First-principles data

Crystal  Space group  Case  Theory  Remark  Result
ReCoB  Pnma  -  TASK  not checked against measurements; the lattice has imaginary phonons at 295 K in one or more functionals  ballistic-limit conductance per cross-sectional area, current crossing the (111) plane 0.655 ×10¹⁵ S/m²; ballistic conductance per area, mean over all planes 0.558 ×10¹⁵ S/m²
the reactant complex of the gas-phase ligand exchange Rh(Me-amd)(CO)2 + Zn(C2H5)2 → Rh(C2H5)(CO)2 + Zn(Me-amd)(C2H5)  -  singlet; Me-amd: N,N'-dimethylacetamidinate  r²SCAN-D4//ωB97X-D3(BJ)  not checked against measurements  relative enthalpy ΔH at 298 K (isolated reactants taken as zero) -46.1 kJ mol⁻¹